| Crystal | Symmetry | Method | Result |
|---|---|---|---|
| Zr$_{3}$Ti$_{2}$Bi$_{3}$ | P6$_{3}$/mcm, no. 193 | DFT-r2SCAN | electrons per atom (filled shells, Bi 6p) 3.6; band centre from the Fermi level (filled shells, Bi 6p) -3.95 eV |
| Y$_{2}$PtAl$_{6}$Ge$_{4}$ | R-3m, no. 166 | DFT-r2SCAN | wavelength (dip in reflectance) 460 nm; reflectance (dip in reflectance) 43 % |
| C$_{22}$H$_{18}$Cu$_{4}$I$_{4}$N$_{4}$S$_{2}$ | P-1, no. 2 | r2SCAN+rVV10 | nearest neighbours (Cu–I) 2.61 Å |
| ErHg$_{3}$ | P6$_{3}$/mmc, no. 194 | DFT-r2SCAN | mean Bader charge (Er) 1.67 e; mean Bader charge (Hg) -0.56 e |